tetragonal Mn1 Ta1 Ti2 [P4/mmm], Mo_Ti center, 1 out of 16 | PET-OMAD-S (machine-learned potential) | energy of substitution: 0.1 eV
orthorhombic Hf1 Mn1 Zn5 Zr5 [Imm2] | DFT (r2SCAN) | average distance between Hf and its 14 nearest neighbours: 3.028 Å